We ran ωB97M-V/SMD//B3LYP-D4 on the second transition state in the aqueous cleavage of the Si-O bond of SiF3-OAs(OH)2 (a cluster model of arsenic-doped oxide) by water (3 further explicit waters, in pure water, associative path; at this point: H transfer) and found that its Si-O Wiberg bond order (bond to the leaving group) is 0.71, its IAO partial charge of the central Si is 2.01 e and its IAO-derived partial atomic charge on the O being displaced is -0.96 e.
When the fourth intermediate in the aqueous cleavage of the Si-O bond of Si(NH2)3-OSiH3 (a cluster model of silicon oxynitride) by HF with H3O⁺ (3 further explicit waters, etchant at 1 mol/L, its parts already together, associative path; at this point: adduct) is calculated with ωB97M-V/SMD//B3LYP-D4, the Si-O Wiberg bond order (bond to the leaving group) is 0.58, the IAO partial charge of the central Si is 1.80 e, the IAO-derived partial atomic charge on the O being displaced is -1.04 e and the new-bond Si–F Wiberg index is 0.48.
When the third intermediate in the aqueous cleavage of the Si-O bond of Si(NHSiH3)(OSiH3)(OH)-OSiH3 (a cluster model of silicon oxynitride) by HF (3 further explicit waters, etchant at 1 mol/L, associative path; at this point: adduct) is calculated with ωB97M-V/SMD//B3LYP-D4, the Si-O Wiberg bond order (bond to the leaving group) is 0.39, the IAO partial charge of the central Si is 1.87 e, the IAO-derived partial atomic charge on the O being displaced is -0.85 e and the new-bond Si–F Wiberg index is 0.49.
When the third transition state in the aqueous cleavage of the Si-O bond of Si(OH)2-O in the ring Si(OH)2O(Si(OH)2O)3 (a cluster model of SiO2) by HF (3 further explicit waters, etchant at 1 mol/L, associative path; at this point: H transfer) is calculated with ωB97M-V/SMD//B3LYP-D4, the Si-O Wiberg bond order (bond to the leaving group) is 0.40, the IAO partial charge of the central Si is 1.93 e and the IAO-derived partial atomic charge on the O being displaced is -0.92 e.
We ran ωB97M-V/SMD//B3LYP-D4 on the first transition state in the aqueous cleavage of the Si-O bond of Si(CH=CH2)(OH)2-OSiH3 (a cluster model of a low-k film or a silane's monolayer) by HF2⁻ (3 further explicit waters, etchant at 1 mol/L, associative path; at this point: Si-F forms) and found that its Si-O Wiberg bond order (bond to the leaving group) is 0.64, its IAO partial charge of the central Si is 1.80 e, its IAO-derived partial atomic charge on the O being displaced is -1.03 e and its Si-F Wiberg bond order (forming bond) is 0.20.
When the second transition state in the aqueous cleavage of the Si-O bond of Si(CH2NH2)(OH)2-OSiH3 (a cluster model of a low-k film or a silane's monolayer) by HF with H3O⁺ (3 further explicit waters, etchant at 1 mol/L, its parts already together, associative path; at this point: H transfer) is calculated with ωB97M-V/SMD//B3LYP-D4, the Si-O Wiberg bond order (bond to the leaving group) is 0.42, the IAO partial charge of the central Si is 1.83 e and the IAO-derived partial atomic charge on the O being displaced is -0.93 e.
When the third transition state in the aqueous cleavage of the Si-O bond of Si(OH)3-OTi(OH)3 (a cluster model of a silicate of Ti) by water (helped by H3PO4) (3 further explicit waters, etchant at 1 mol/L, associative path; at this point: Si-O breaks and H transfer) is calculated with ωB97M-V/SMD//B3LYP-D4, the Si-O Wiberg bond order (bond to the leaving group) is 0.41, the IAO partial charge of the central Si is 1.87 e and the IAO-derived partial atomic charge on the O being displaced is -0.80 e.
We ran ωB97M-V/SMD//B3LYP-D4 on the second intermediate in the aqueous cleavage of the Si-O bond of SiF3-OSiH3 (a cluster model of SiO2) by water (helped by H2SO4) (3 further explicit waters, etchant at 1 mol/L, its parts already together, associative path; at this point: adduct) and found that its Si-O Wiberg bond order (bond to the leaving group) is 0.63, its IAO partial charge of the central Si is 2.01 e and its IAO-derived partial atomic charge on the O being displaced is -0.98 e.